Calculated properties

formula  space group  case  functional  calculated band-gap energy [eV]  experimental value
TaAu5  C2/m, #12  at 9 GPa  DFT (PBEsol)  0.00  -
Cs2KI3  P-3m1  -  GW (G0W0@HSE06)  6.34  -
Sc2CoRu2Ir  C2/m  -  PBEsol+SOC  0.00  -
Co3PtN  Pm-3m, #221  -2% biaxial strain in the (001) plane  DFT (LDA)  0.00  -
BaScAgS2Te  Cmcm  -  evGW@r²SCAN  1.97  -
BaBe2P2  I4/mmm, #139  -  EV93  0.50  -
ordered YAgSe1.5S0.5  Cm, #8  at 6 GPa  optB88-vdW  1.55  -
rhombohedral graphite (C)  R-3m  at 4.5 GPa  DFT (LDA)  0.00  C (phase not stated) at ambient pressure: band gap = 5.47 eV (300 K)
CuGaGe  F-43m, #216  -  DFT (LDA)  0.00  -
MgZn2S2Te  P3m1, #156  on the lattice of CdZn2S2Te  DFT (PBEsol)  0.41  -
CrCuTe4  P2/m  -1.5% biaxial strain in the (100) plane  hybrid DFT (HSE06)  0.00  -
Zr3SSe5  P3m1, #156  -  M08-SO  3.28  -
BeCdSSe  R3m, #160  -  hybrid DFT (HSE06)  2.09  -
rock-salt CaO  Fm-3m, #225  +3% uniaxial strain along [110]  LDA (VWN)  3.40  unstrained CaO (Fm-3m): band gap = 6.9 eV (direct, optical)
BiAsTe2S  P2/m  -  HSE06+D3(BJ)  0.37  -
ScTa2  Fd-3m  -  DFT (LDA)  0.00  -